{"compound": "monoclinic HfZrTi4N6", "space_group": "#8", "method": "r2SCAN meta-GGA", "crystal density [g/cm³]": 7.263, "average nearest-neighbor distance ⟨d_NN⟩ [Å]": 2.113, "a-axis lattice constant [Å]": 9.738, "length of lattice vector b [Å]": 4.367, "cell parameter along the c axis [Å]": 6.172, "∠(a, c) of the conventional cell [degrees]": 108.2}